[r2SCAN+rVV10] a-SiO₂ with a surface OH coverage of 4.1 per nm², reaction [C4H7O2]* + Ru(tmm)(CO)3 → [C4H7O2]Ru(tmm)(CO)2* + CO (Ru(tmm)(CO)3 = tricarbonyl(trimethylenemethane)ruthenium) at a full inhibitor layer of butanoic acid (bound by nPrCOOH + OH* → C4H7O2* + H2O; 3.4 per nm²), surface cell area 1.45 nm² (remark: an unconfirmed saddle; one patch of a glass that a learned potential made; the slab has a lower form): reacting Ru-O distance at the transition state = 2.63 Å, reacting Ru-C distance at the transition state = 2.80 Å